a free-standing (001) film of 6 cation layers cut from tetragonal (P42/nmc) HfO2, indexed on a 3.6 × 3.6 × 5.2 Å cell, with 2 NH3 taken up on each face per 25 Å² cell by HSE06 on r2SCAN+rVV10 geometries (remark: not checked against measurements; it may have no barrier to the lower form; sensitive to the arrangement of H; only metastable; the k-mesh can miss a band edge) → E<sub>vac</sub> − E<sub>VBM</sub> averaged over both surfaces 4.99 eV
freestanding ZrO<sub>2</sub> membrane with (001) faces and 6 cation layers, derived from the antipolar orthorhombic Pbca polymorph, indexed on a 10.1 × 5.3 × 5.1 Å cell, in-plane lattice relaxed, with areas as cut, bare by r2SCAN+rVV10 (remark: the same calculation in HSE06 missed its lab check; the k-mesh can miss a band edge) → ionisation energy I from bulk E<sub>v</sub> (mean of top and bottom faces) 7.19 eV
freestanding (011)-oriented monoclinic Hf<sub>0.5</sub>Zr<sub>0.5</sub>O<sub>2</sub> (P21/c) thin film with a thickness of 8 cation layers, Hf and Zr in alternate planes, at +1.5% biaxial strain, bare by HSE06 on r2SCAN+rVV10 geometries (remark: not checked against measurements; the k-mesh can miss a band edge) → ionisation energy on the higher-vacuum-level side 6.93 eV, ionisation potential referenced to the lower of the two faces' vacuum levels 6.90 eV, χ (face with higher E<sub>vac</sub>) 1.79 eV, electron affinity χ at the face with the lower vacuum level 1.77 eV, calculated energy band gap (counting any surface states) 5.1 eV